DFT results

| Crystal | Space group | System | Theory | Remark | Result |
|---|---|---|---|---|---|
| Ca2Mg(PO4)2·2H2O | P-1 | interstitial Mg, in the growth that favours it most | r²SCAN with HSE06 band edges | further charges may be stable | formation energy with Fermi level in mid gap 5.15 eV |
| Bi3AsTe3 | P21/m | - | r²SCAN+rVV10 | - | energy above hull 73 meV/atom; cohesive energy 2.73 eV/atom; density 7.70 g/cm³; formation energy with spin-orbit coupling -0.060 eV/atom |
| half-Heusler TaCoSn | - | point defect V_Ta^{×}, tantalum-rich environment | r2SCAN | - | unrelaxed formation energy 4.12 eV; change of net moment 1 μB |
| Ag2ZnSiSe4 | I-4 | point defect Ag_Zn, growth conditions most conducive to defect formation | r²SCAN with HSE06 band edges | - | formation energy with Fermi level at valence band top (charge 0) 0.79 eV; formation energy with Fermi level at valence band top (charge -1) 1.13 eV |
| (011) K2AgTaS4 surface | Fddd | K termination above S | r²SCAN+rVV10 | - | tensile surface stress averaged over directions 0.1 N/m |
| cubic BAs | F-43m | point defect C_As, growth conditions most conducive to defect formation | r²SCAN with HSE06 band edges | - | formation energy with Fermi level at valence band top (charge 0) 2.36 eV; formation energy with Fermi level at valence band top (charge -1) 2.44 eV |
| (10-11) SrMgCoF6 surface | P-31c | F termination above F and Mg, from the bulk band edges | HSE06 | - | electron affinity 1.8 eV |
| alpha-quartz SiO2 | P3_221 | (Mg_Si + F_O) complex | HSE06 | the host may rearrange around F_O(0); the host may rearrange around Mg_Si(0) | binding energy (positive if they attract) (between neutral defects) 6.38 eV |
| ABW-type RbAlSiO4 | - | hole trapped by its own lattice distortion | r2SCAN | - | trapping energy 1.07 eV; level above valence band 3.05 eV; distortion energy 1.98 eV; hopping barrier 0.07 eV |
| (001) Ti2Mo2Ru surface | I4/mmm | Mo termination above Mo | r2SCAN | - | work function 3.8 eV |
| Zn4V2O9 | P21 | F on O's site, site 2a at 0.01 0.18 0.08 | r²SCAN with HSE06 band edges | - | transition level above valence band (+1/0) 2.92 eV; transition level below conduction band (+1/0) 1.07 eV |
| (20-1) monoclinic BaBiO3 surface | C2/m | half a layer of Bi termination above 2 O | r2SCAN | - | surface energy 0.7 J/m² |
| (110) Al4C2SeS surface | I-4 | Al termination above CS, from the bulk band edges | HSE06 | - | ionization energy 6.1 eV |
| (210) pyrite-type MgTe2 surface | - | half a layer of Te termination above half a layer of Mg, half a layer of Te and Te, from the bulk band edges | HSE06 | - | electron affinity 3.7 eV |
| (10-2) β-V2O5 surface | P2_1/m | half a layer of O termination above O (out of VO), O, V, V (out of VO), half a layer of O and O, from the bulk band edges | HSE06 | - | ionization energy 9.9 eV |
| (110) CrF5 surface | Pbcm | F termination above 2 F | r²SCAN+U+rVV10 | - | surface energy 0.1 J/m² |
| Sr3Mn2O8 | R-3m | (01-15) surface, ending in O over 2 O | r²SCAN+U | - | outer atoms move out from slab middle (O) 0.07 Å |
| SrCa5O6 | C2/m | point defect Ca_i, growth conditions most conducive to defect formation | r²SCAN with HSE06 band edges | further charges may be stable | formation energy with Fermi level in mid gap 3.51 eV |
| HTeO3 | Pna21 | H vacancy, site 4a at 0.25 0.39 0.2 | r²SCAN+rVV10 with HSE06 band edges | From another starting structure this defect rearranged the whole cell, so a lower form exists, its energies are upper limits, and its levels may be wrong | transition level above valence band (0/-1) 1.00 eV; transition level below conduction band (0/-1) 2.96 eV |
| Ba2Si3O8 | P2_1 | point defect Ba_i | HSE06 | further charges may be stable | transition level above valence band (+2/0) 4.81 eV; transition level below conduction band (+2/0) 1.48 eV |
| (11-20) Y3Mg3IrPdCu surface | P-6 | Y termination above Y and IrPdCu and, on the other side, Y termination above Mg | r2SCAN | - | mean surface energy 1.15 J/m²; mean tensile surface stress averaged over directions 0.9 N/m |
| kesterite Cu2ZnSnS4 | - | point defect H_i | r²SCAN with HSE06 band edges | further charges may be stable | transition level above valence band (+1/-1) 1.10 eV; transition level below conduction band (+1/-1) 0.21 eV |
| CrI2Cl | C2/m | - | r²SCAN+U+rVV10 | - | exfoliation energy 11.8 meV/Å²; exfoliation energy 56 meV/atom; exfoliation energy from a better stacking 12.8 meV/Å² |
| (10-11) Ti3Ni4Zn surface | R-3m | half a layer of Zn termination above Ni | r2SCAN | - | outer atoms move out from slab middle (Zn) -0.22 Å |
| Cu2HgSiSe3S | Cm | Se on S's site, in the growth that favours it most | r²SCAN with HSE06 band edges | Its formation energy is below zero at every Fermi level, so either the crystal takes up this defect in bulk, or a competing phase that would limit it isn't listed | formation energy with Fermi level at valence band top (charge 0) -0.11 eV |
| Bi2(SO4)(TeO3)2 | C2/c | point defect N_O, at (0.2, 0.39, 0.01), Wyckoff 8f | DD-RSH-CAM | - | transition level above valence band (+3/+2) 2.48 eV; transition level below conduction band (+3/+2) 3.63 eV; transition level above valence band (+2/-1) 2.49 eV; transition level below conduction band (+2/-1) 3.62 eV |
| Ga7AlAs8 | F-43m | Ga vacancy, site 4a at 0 0 0, in the growth that favours it most | r²SCAN with HSE06 band edges | - | formation energy with Fermi level in mid gap 2.48 eV |
| BaY2Te4 | Pnma | point defect Ba_i | HSE06 | further charges may be stable | transition level above valence band (+2/+1) 1.30 eV; transition level below conduction band (+2/+1) 0.11 eV; transition level above valence band (+1/0) 1.38 eV; transition level below conduction band (+1/0) 0.03 eV |
| NbCrP | Pnma | (001) surface, ending in Cr over P | r2SCAN | - | tensile surface stress averaged over directions 1.9 N/m |
| (001) NbVO4 surface | C2/m | 2 O termination above V | r²SCAN+U | - | moment within spheres of topmost atoms (V) 1.47 μB |
| (210) Na4OI2 surface | I4/mmm | Na4OI2 termination above Na4OI2, from the bulk band edges | HSE06 | - | ionization energy 5.1 eV |
| Lu6WO12 | R-3 | Lu–W exchange defect, charge: 0 | r2SCAN | - | energy to exchange two nearby atoms 1.87 eV |